Computed values

Formula	Space group	Theory	Result
Ni₃PtGe₂Si₂	#38	HISS+SOC	mean density of states in a window of roughly ±0.2 eV centred on EF 0.201 states/eV per atom
LaAg5	P6/mmm	r2SCAN	c-axis resistivity–mean free path product 8.563 10⁻¹⁶ Ω m²
Rh10ZnCd	I4/mmm	PBEsol	heat of formation -0.02 eV/atom
KGeP	#156	PBEsol	single-crystal elastic constant C13 18.96 GPa; single-crystal elastic constant C33 60.20 GPa; single-crystal elastic constant C44 19.06 GPa; polycrystalline Poisson's ratio ν (Hill average) 0.247; longitudinal acoustic velocity (polycrystalline average) 4.694 km s⁻¹; transverse elastic wave velocity in the polycrystal 2.722 km s⁻¹